First-principles data

r²SCAN-L gives FeGaGe in F-43m (remark: doubtful: a missing or small moment may come from starting with too little spin, or none) a density of states within about 0.2 eV of the Fermi energy of 0.901 states/eV per atom and a mean magnitude of the group velocity on the Fermi surface of 4.004 10⁵ m/s.
DFT (r2SCAN) gives BaAuSn in P63/mmc (+1.5% biaxial strain in the (11-20) plane) a density of states within about 0.2 eV of the Fermi energy of 0.922 states/eV per atom, an E(ε) − E(0) of 1.583 meV per atom and a mean in-plane stress (negative in compression) of 0.604 GPa.
MS1 predicts that Mo2PdSi3 in Amm2 has a density of states within about 0.2 eV of the Fermi energy of 0.725 states/eV per atom.
DFT-PBEsol gives ZrIr2Pd in P4/mmm (with the lattice vectors of ZrIr2Ni) a density of states within about 0.2 eV of the Fermi energy of 0.569 states/eV per atom, a mean magnitude of the group velocity on the Fermi surface of 5.463 10⁵ m/s, a directionally averaged bare plasma frequency of 5.960 eV, an ab-plane unscreened plasma frequency of 6.239 eV, a ħω_p,c of 5.359 eV and a bulk resistivity × MFP, directional mean of 8.854 10⁻¹⁶ Ω m².
r²SCAN+SOC gives CaIrAl3 in I4mm a density of states within about 0.2 eV of the Fermi energy of 0.510 states/eV per atom.
DFT (LDA) gives ZrNi2Si2 in I4/mmm a density of states within about 0.2 eV of the Fermi energy of 0.562 states/eV per atom.
r²SCAN+SOC gives ordered AlSb0.75As0.25 in R-3m a density of states within about 0.2 eV of the Fermi energy of 0.404 states/eV per atom.
DFT-PBEsol predicts that RuRh2Al3 in P4/mmm has a density of states within about 0.2 eV of the Fermi energy of 0.270 states/eV per atom, a G_H of 122.9 GPa, a polycrystalline Young's modulus (Hill) of 309.5 GPa, an elastic stiffness c11 of 376.5 GPa, an elastic stiffness c12 of 131.4 GPa and an elastic stiffness c13 of 134.0 GPa.
DFT (r2SCAN) predicts that WFe3Si2 in P4/mmm (-0.75% uniaxial strain along [100]) has a density of states within about 0.2 eV of the Fermi energy of 0.422 states/eV per atom, an E(ε) − E(0) of 0.938 meV per atom and a uniaxial stress (tension positive) of -3.546 GPa.
DFT-PBEsol predicts that ordered NbW0.5Mo0.5 in P4/mmm has a density of states within about 0.2 eV of the Fermi energy of 0.591 states/eV per atom, a mean magnitude of the group velocity on the Fermi surface of 7.491 10⁵ m/s, a G_H of 86.22 GPa, a polycrystalline Young's modulus (Hill) of 231.1 GPa, an elastic stiffness c11 of 409.6 GPa and an elastic stiffness c12 of 158.1 GPa.
vdW-DF3-opt1 gives TaRh3 in P63/mmc a density of states within about 0.2 eV of the Fermi energy of 0.672 states/eV per atom.
rSCAN gives LaYInGa in P4mm a density of states within about 0.2 eV of the Fermi energy of 0.552 states/eV per atom and a mean magnitude of the group velocity on the Fermi surface of 4.217 10⁵ m/s.
revTPSS gives Mn2CoSn in F-43m (-2.4% uniaxial strain parallel to [111]) a density of states within about 0.2 eV of the Fermi energy of 1.047 states/eV per atom, a mean magnitude of the group velocity on the Fermi surface of 2.452 10⁵ m/s, a DOS spin polarization near E_F of -55.80 % and a maximum spin magnetic moment on a single atom of 3.337 Bohr magnetons.
r²SCAN+SOC gives WMo8 in I4/mmm (+3.6% biaxial strain in the (100) plane) a density of states within about 0.2 eV of the Fermi energy of 0.581 states/eV per atom.
DFT (r2SCAN) gives SrCdCu2As2 in P-3m1 a density of states within about 0.2 eV of the Fermi energy of 0.098 states/eV per atom, a G_H of 18.44 GPa, a polycrystalline Young's modulus (Hill) of 50.99 GPa, an elastic stiffness c11 of 157.7 GPa, an elastic stiffness c12 of 61.57 GPa and an elastic stiffness c13 of 41.05 GPa.
hybrid DFT (HSE06) predicts that In4GaN4Sb in R3m (remark: doubtful) has a density of states within about 0.2 eV of the Fermi energy of 0.089 states/eV per atom.